1. NiFe2(PO4)2 (P21/c), at 600 K: r2SCAN+U upper cut-off frequency enclosing 50% of the integrated spectral thermal conductivity κ(ω) for 100 nm grains 76 cm⁻¹, upper cut-off frequency enclosing 90% of the integrated spectral thermal conductivity κ(ω) for 100 nm grains 190 cm⁻¹
2. marcasite-type RuTe2 (Pnnm), at 600 K: DFT (r2SCAN) upper cut-off frequency enclosing 50% of the integrated spectral thermal conductivity κ(ω) for 100 nm grains 94 cm⁻¹, upper cut-off frequency enclosing 90% of the integrated spectral thermal conductivity κ(ω) for 100 nm grains 158 cm⁻¹
3. Sr2BN2F (Pnma), temperature: 600 K: DFT (r2SCAN) upper cut-off frequency enclosing 50% of the integrated spectral thermal conductivity κ(ω) for 100 nm grains 59 cm⁻¹, upper cut-off frequency enclosing 90% of the integrated spectral thermal conductivity κ(ω) for 100 nm grains 148 cm⁻¹
4. Ca3SbBO3 (P63/mmc), at 300 K: DFT (r2SCAN) upper cut-off frequency enclosing 50% of the integrated spectral thermal conductivity κ(ω) for 100 nm grains 72 cm⁻¹, upper cut-off frequency enclosing 90% of the integrated spectral thermal conductivity κ(ω) for 100 nm grains 197 cm⁻¹
5. SrCaLaSbO6 (Pc), at 600 K: DFT (r2SCAN) upper cut-off frequency enclosing 50% of the integrated spectral thermal conductivity κ(ω) for 100 nm grains 55 cm⁻¹, upper cut-off frequency enclosing 90% of the integrated spectral thermal conductivity κ(ω) for 100 nm grains 167 cm⁻¹
6. In2TeS4 (I4/m), temperature: 300 K: r2SCAN+rVV10 upper cut-off frequency enclosing 50% of the integrated spectral thermal conductivity κ(ω) for 100 nm grains 49 cm⁻¹, upper cut-off frequency enclosing 90% of the integrated spectral thermal conductivity κ(ω) for 100 nm grains 118 cm⁻¹
7. NaNd2OsO6 (P21/c), temperature: 600 K: DFT (r2SCAN) upper cut-off frequency enclosing 50% of the integrated spectral thermal conductivity κ(ω) for 100 nm grains 57 cm⁻¹, upper cut-off frequency enclosing 90% of the integrated spectral thermal conductivity κ(ω) for 100 nm grains 230 cm⁻¹
8. Cu3Cr8SnS16 (R3m), temperature: 600 K: DFT (r2SCAN) upper cut-off frequency enclosing 50% of the integrated spectral thermal conductivity κ(ω) for 100 nm grains 65 cm⁻¹, upper cut-off frequency enclosing 90% of the integrated spectral thermal conductivity κ(ω) for 100 nm grains 152 cm⁻¹
9. LaCuHf2N4 (Cmcm), temperature: 300 K: DFT (r2SCAN) upper cut-off frequency enclosing 50% of the integrated spectral thermal conductivity κ(ω) for 100 nm grains 100 cm⁻¹, upper cut-off frequency enclosing 90% of the integrated spectral thermal conductivity κ(ω) for 100 nm grains 253 cm⁻¹
10. HfTaO3N (P21), at 300 K: DFT (r2SCAN) upper cut-off frequency enclosing 50% of the integrated spectral thermal conductivity κ(ω) for 100 nm grains 98 cm⁻¹, upper cut-off frequency enclosing 90% of the integrated spectral thermal conductivity κ(ω) for 100 nm grains 265 cm⁻¹
11. calcite-type LuBO3, temperature: 300 K: DFT (r2SCAN) upper cut-off frequency enclosing 50% of the integrated spectral thermal conductivity κ(ω) for 100 nm grains 80 cm⁻¹, upper cut-off frequency enclosing 90% of the integrated spectral thermal conductivity κ(ω) for 100 nm grains 185 cm⁻¹
12. Mn2TiTe6 (C2/m), temperature: 300 K: r2SCAN+rVV10 upper cut-off frequency enclosing 50% of the integrated spectral thermal conductivity κ(ω) for 100 nm grains 41 cm⁻¹, upper cut-off frequency enclosing 90% of the integrated spectral thermal conductivity κ(ω) for 100 nm grains 79 cm⁻¹